Simulation summary

r²SCAN+rVV10 run on monoclinic ZrO2(-111) hydroxylated to 4.5 bridged OH groups/nm², surface O atom (bonded to 3 Zr, and to Hf of the adsorbate; 0.8 Å below the adsorbate-free surface's top heavy atom) beside intact adsorbed Hf(NMe2)4, adsorbate coverage of 0.75 per nm² (remark: a bond of the surface opens) finished: minimum bond distance r_min(O–Zr) = 2.20 angstrom, longest O-Zr bond distance = 2.30 angstrom, surface–adsorbate O–Hf bond length = 2.23 angstrom